DFT results

r²SCAN gives AlTaO4 (aluminium tantalate) [P42/n, tetragonal] a mass density of 5.88 g/cm3, a decomposition energy (negative if stable) of 160 meV atom⁻¹ and an atomization energy per atom of 6.87 eV/atom. Experiment gives AlTaO4 (alumotantite, Pbcn) a density of 7.47 g/cm³.
r²SCAN+rVV10 gives La2Se3 [I-42d] a mass density of 6.14 g/cm3, a decomposition energy (negative if stable) of 10 meV atom⁻¹ and an atomization energy per atom of 5.66 eV/atom. In experiments on La2Se3 (I-43d), the density is 6.32 g/cm³ and the cohesive energy is 5.11 eV per atom (heats of formation).
r²SCAN predicts that CsHf2Ir8Sb2 [P4/mmm, tetragonal] has a mass density of 14.41 g/cm3, a decomposition energy (negative if stable) of 34 meV atom⁻¹, an atomization energy per atom of 6.45 eV/atom and a density of states at the Fermi level of 0.70 per eV per atom.
r²SCAN predicts that Ga2Si2O7 [P21/c, monoclinic] has a mass density of 4.24 g/cm3, a decomposition energy (negative if stable) of 32 meV atom⁻¹ and an atomization energy per atom of 5.74 eV/atom.
r²SCAN+rVV10 gives La3Cu3Sb4 [R-3m, rhombohedral] a mass density of 7.06 g/cm3, a decomposition energy (negative if stable) of 104 meV atom⁻¹, an atomization energy per atom of 4.47 eV/atom and a density of states at the Fermi level of 0.10 per eV per atom.
r²SCAN predicts that RePt [P-3m1] has a mass density of 21.16 g/cm3, an atomization energy per atom of 6.74 eV/atom and a density of states at the Fermi level of 0.75 per eV per atom.
r²SCAN predicts that Heusler Co2TiGa has a mass density of 7.94 g/cm3, a decomposition energy (negative if stable) of -77 meV atom⁻¹, an atomization energy per atom of 4.75 eV/atom and a density of states at the Fermi level of 0.26 per eV per atom.
r²SCAN+rVV10 gives CsNi6Ir3In8Sb2 [R-3m, rhombohedral] a mass density of 9.09 g/cm3, a decomposition energy (negative if stable) of 88 meV atom⁻¹, an atomization energy per atom of 4.17 eV/atom and a density of states at the Fermi level of 0.62 per eV per atom.
r²SCAN+rVV10 gives NaAgSnTe2 [Pnma, orthorhombic] a mass density of 5.96 g/cm3, a decomposition energy (negative if stable) of 14 meV atom⁻¹ and an atomization energy per atom of 3.02 eV/atom.
r²SCAN gives Ni4Th3O4 [I4/mmm, tetragonal] a mass density of 9.91 g/cm3, an atomization energy per atom of 6.55 eV/atom and a density of states at the Fermi level of 0.536 per eV per atom.
r²SCAN+rVV10 predicts that HfGeSe [P4/nmm, tetragonal] has a mass density of 9.81 g/cm3, a decomposition energy (negative if stable) of -54 meV atom⁻¹, an atomization energy per atom of 5.57 eV/atom and a density of states at the Fermi level of 0.11 per eV per atom. Experiment gives it a density of 9.8 g/cm³ (tetragonal, X-ray density from lattice parameters).
r²SCAN gives LuB3C3 [P63/mcm] a mass density of 5.28 g/cm3, a decomposition energy (negative if stable) of 53 meV atom⁻¹, an atomization energy per atom of 6.88 eV/atom and a density of states at the Fermi level of 0.01 per eV per atom.
r²SCAN predicts that Ti4CuAu3 [P4/nmm, tetragonal] has a mass density of 10.86 g/cm3, a decomposition energy (negative if stable) of 12 meV atom⁻¹, an atomization energy per atom of 4.50 eV/atom and a density of states at the Fermi level of 0.50 per eV per atom.
r²SCAN predicts that PdPtHg2 [P4/mmm, tetragonal] has a mass density of 16.63 g/cm3, a decomposition energy (negative if stable) of 36 meV atom⁻¹, an atomization energy per atom of 2.79 eV/atom and a density of states at the Fermi level of 0.24 per eV per atom.
r²SCAN predicts that La5RhSn4 [Cmcm, orthorhombic] has a mass density of 6.88 g/cm3, a decomposition energy (negative if stable) of 74 meV atom⁻¹, an atomization energy per atom of 4.67 eV/atom and a density of states at the Fermi level of 0.54 per eV per atom.
r²SCAN gives HfW2B3 [Cmcm, orthorhombic] a mass density of 14.60 g/cm3, a decomposition energy (negative if stable) of 91 meV atom⁻¹, an atomization energy per atom of 7.39 eV/atom and a density of states at the Fermi level of 0.29 per eV per atom.
r²SCAN+U predicts that BeB2O4 [Cc, monoclinic] has a mass density of 3.15 g/cm3 and a decomposition energy (negative if stable) of 21 meV atom⁻¹.
r²SCAN gives YAl3C3 [P-31m, trigonal] a mass density of 3.68 g/cm3, a decomposition energy (negative if stable) of 151 meV atom⁻¹ and an atomization energy per atom of 5.68 eV/atom.
r²SCAN gives Tl3BiSe3 [R3m, rhombohedral] a mass density of 7.84 g/cm3, a decomposition energy (negative if stable) of 51 meV atom⁻¹ and an atomization energy per atom of 2.73 eV/atom.
r²SCAN predicts that LiGdMg14Se16 [I4/mmm, tetragonal] has a mass density of 4.38 g/cm3 and a decomposition energy (negative if stable) of 166 meV atom⁻¹.
r²SCAN+rVV10 gives Cs2Ta(O2)ClF4 [Cmc21, orthorhombic] a mass density of 4.63 g/cm3, a decomposition energy (negative if stable) of 131 meV atom⁻¹ and an atomization energy per atom of 4.82 eV/atom.
r²SCAN gives CaBiMgTaO6 [P21, monoclinic] a mass density of 7.49 g/cm3, a decomposition energy (negative if stable) of 15 meV atom⁻¹ and an atomization energy per atom of 5.85 eV/atom.
r²SCAN gives LiIrSi2 [Cmcm, orthorhombic] a mass density of 7.41 g/cm3, an atomization energy per atom of 5.05 eV/atom and a density of states at the Fermi level of 0.307 per eV per atom.
r²SCAN+rVV10 gives CsPt4InSn4 [P-6m2, hexagonal] a mass density of 10.19 g/cm3, a decomposition energy (negative if stable) of 103 meV atom⁻¹, an atomization energy per atom of 4.66 eV/atom and a density of states at the Fermi level of 0.58 per eV per atom.
r²SCAN gives Gd3Mg2Si3O11N [I-4, tetragonal] a mass density of 5.84 g/cm3, a decomposition energy (negative if stable) of 20 meV atom⁻¹ and an atomization energy per atom of 6.47 eV/atom.
r²SCAN gives trirutile magnesium antimonate a mass density of 5.99 g/cm3, a decomposition energy (negative if stable) of -139 meV atom⁻¹ and an atomization energy per atom of 4.60 eV/atom. Measurements on it find a density of 5.7 g/cm³ (bystromite).
r²SCAN+rVV10 predicts that Ge2SeS [P21/m, monoclinic] has a mass density of 4.76 g/cm3, a decomposition energy (negative if stable) of 30 meV atom⁻¹ and an atomization energy per atom of 3.72 eV/atom.
r²SCAN gives Hf2TiN3 [I4/mmm, tetragonal] a mass density of 11.21 g/cm3, a decomposition energy (negative if stable) of 31 meV atom⁻¹, an atomization energy per atom of 7.19 eV/atom and a density of states at the Fermi level of 0.34 per eV per atom.
r²SCAN+rVV10 gives InSnS2Cl [Pnma, orthorhombic] a mass density of 4.40 g/cm3, a decomposition energy (negative if stable) of 35 meV atom⁻¹ and an atomization energy per atom of 3.54 eV/atom.
r²SCAN predicts that Ni2Cd3Si [Fd-3m, cubic] has a mass density of 8.84 g/cm3, a decomposition energy (negative if stable) of 84 meV atom⁻¹, an atomization energy per atom of 3.04 eV/atom and a density of states at the Fermi level of 0.35 per eV per atom.
r²SCAN predicts that Ta2Nb2WRe3 [Pn-3m, cubic] has a mass density of 16.38 g/cm3, a decomposition energy (negative if stable) of 17 meV atom⁻¹, an atomization energy per atom of 7.77 eV/atom and a density of states at the Fermi level of 0.51 per eV per atom.
r²SCAN predicts that Ir3Al3Ge4 [Im-3m, cubic] has a mass density of 9.55 g/cm3, a decomposition energy (negative if stable) of 134 meV atom⁻¹, an atomization energy per atom of 5.26 eV/atom and a density of states at the Fermi level of 0.25 per eV per atom.